Computed values

| crystal | space group | system | method | remark | result |
|---|---|---|---|---|---|
| InP (110) surface, bare before adsorption, with 10.9 × 10¹⁴ Cl atoms/cm² adsorbed | - | reaction HCl(g) → Cl(surface) + 1/2 H2(g), A = 1.47 nm² per surface cell | r2SCAN+rVV10 | this method missed its lab check on metals; a rebuilt layer, which a real surface needn't reach | mean reaction energy (from zero up to this coverage) -0.81 eV |
| 4H-SiC | P63mc, no. 186 | pair made of a substitutional F impurity at the C site and a substitutional vanadium impurity at the Si site, 4H polytype, charge +3, spin 1/2, on the quasi-cubic site of C and the quasi-cubic site of Si, about C1 symmetry, nucleus: C with 3 Si at 1.86 to 1.92 Å and 1 V at 1.89 Å, 1.89 Å from the atom with the most spin | r2SCAN on HSE06 geometries | in a test radical the isotropic part was over 25% off the all-electron value | isotropic ¹³C hyperfine coupling a -17.4 MHz; axial ¹³C hyperfine coupling b (A∥ = a + 2b) -1.32 MHz |
| amorphous Al2O3 with 7.2 OH groups/nm² | - | surface Al atom (bonded to 4 O, and to N of the adsorbate; 1.7 Å below the adsorbate-free surface's top heavy atom) beside intact adsorbed Zr(NEtMe)4, θ = 0.45 nm⁻² | PBEsol ΔSCF on r2SCAN+rVV10 geometries | its lab check passed, but had no case like this; one small patch, and a learned potential made the glass; the surface is metastable, as it has a lower form; its calibration, in a metal, may not carry over; at best metastable, as a reacted form is lower; a bond of the surface opens | core-level Al 2p3/2 binding energy (from the vacuum level of the adsorbate-free surface, calibrated to one measured line) 79.25 eV |
| (100) surface of Si0.5Ge0.5 in the 2×1 reconstruction with one H at each end of every dimer | - | etch step (*Ge)(*Si)GeF2 + HF(g) + H2O(g) → (*Ge)GeF3 + *SiH + H2O(g) (HF breaking the Ge-Si back bond, with H2O as the proton's relay; once the site has reacted with 1 HF), at the Ge that loses its 2.39 Å bond, starting from F at 1.75 and 1.77 Å, Si at 2.39 Å and Ge at 2.43 Å, 1.22 nm² surface cell | transition-state theory on HSE06-D3(BJ)//r2SCAN+rVV10 | r2SCAN+rVV10 missed its lab check on barriers; a lower path may exist; one random arrangement of the alloy | log10 of the rate constant of crossing the barrier in s⁻¹ (from the adsorbed state, 25 °C) -22.0; log10 of the rate constant of crossing the barrier in s⁻¹ (from the adsorbed state, 250 °C) -7.7; log10 of the rate constant of crossing the barrier in s⁻¹ (from the adsorbed state, 600 °C) -0.2 |
| intermediate of the gas-phase abstraction Ta(CH3)3Cl2 + SiCl3 → Ta(CH3)3Cl + SiCl4 | - | doublet, with both the old and the new bonds, off the path | ωB97M-V//ωB97X-D3(BJ) | not checked against measurements; strong spin-orbit coupling is left out | enthalpy at 298 K relative to the separated reactants -19.4 kJ/mol |
| dissociation of adsorbed SiHCl3 into adsorbed SiCl3 and H on the Cl-covered, Si-terminated TaSi2(10-12) surface (7.9 Cl nm⁻²) | - | lateral cell area: 1.53 nm² | optB88-vdW//rev-vdW-DF2 | the same calculation in rev-vdW-DF2 missed its lab check on clean surfaces' barriers; the surface itself rearranges; the layer rearranges into a lower form than its reference; counts from the reactant's rearranged layer; the top may be too high, as its layer is in a higher form than the reactant's; may include a further rebuilding of the surface | activation barrier from the adsorbed reactant 1.51 eV |
| pristine Mo(110) | - | band of the rock of CH3 bonded to N (the 3rd highest in wavenumber of 4 such; one mode per cell) at the reacting site before the step NMe2* → MeN=CH2* + H* (earlier: NMe2 is adsorbed alone), A_cell = 1.1 nm² | rev-vdW-DF2 | not checked against measurements | infrared intensity (per cell, field normal to the surface) 0.0 km/mol |
| NH2O⁻ attack on GeH3-H in water leading to Ge–H cleavage | - | 3 additional explicit water molecules, 1 M etchant, direct pathway without adduct formation | DLPNO-CCSD(T)/CBS//B3LYP-D4 plus ωB97M-V/SMD solvation | this method missed its lab check; no saddle was found, so a constrained structure stands in for it | Gibbs energy of the first transition state relative to the separated reactants (Ge-O forms and Ge-H breaks, 25 °C) 126.6 kJ/mol |